Calculated properties

r2SCAN meta-GGA run on CoIr (space group Cm) finished: mean Bader charge (Co) = 0.40 e, mean Bader charge (Ir) = -0.40 e
r2SCAN meta-GGA run on Hf₂Pt₂CuZn (space group Ibam) finished: mean Bader charge (Hf) = 1.85 e, mean Bader charge (Pt) = -1.89 e, mean Bader charge (Cu) = -0.15 e, mean Bader charge (Zn) = 0.22 e
r2SCAN meta-GGA run on Am₂O₂Cl (space group P3̄m1) finished: mean Bader charge (Am) = 1.77 e, mean Bader charge (O) = -1.36 e, mean Bader charge (Cl) = -0.83 e
r2SCAN meta-GGA run on CaHf₂Pd₃ (space group P4/mmm) finished: mean Bader charge (Ca) = 1.34 e, mean Bader charge (Hf) = 1.68 e, mean Bader charge (Pd) = -1.57 e